We ran GGA-PBEsol on MgNi3B2 (No. 180) and found that its resistivity at 300 K of a square wire 8 nm wide is 45.0 μΩ cm.

When Ti3CN2 (No. 71) is calculated with GGA-PBEsol, the resistivity at 300 K of a square wire 8 nm wide is 17.3 μΩ cm.

We ran GGA-PBEsol on Co4Si7P (No. 215) and found that its resistivity at 300 K of a square wire 8 nm wide is 25.4 μΩ cm.

We ran GGA-PBEsol on ErYSe2 (No. 123) and found that its resistivity at 300 K of a square wire 8 nm wide is 37.0 μΩ cm.

We ran GGA-PBEsol on Ti4Ag9C3 (No. 166) and found that its resistivity at 300 K of a square wire 8 nm wide is 15.7 μΩ cm.

We ran GGA-PBEsol on SrCo2Al9 (No. 191) and found that its resistivity at 300 K of a square wire 8 nm wide is 25.9 μΩ cm.

When HoNbB4 (No. 191) is calculated with GGA-PBEsol, the resistivity at 300 K of a square wire 8 nm wide is 21.2 μΩ cm.

We ran GGA-PBEsol on Y4ZrRuRhN (No. 5) and found that its resistivity at 300 K of a square wire 8 nm wide is 151.8 μΩ cm.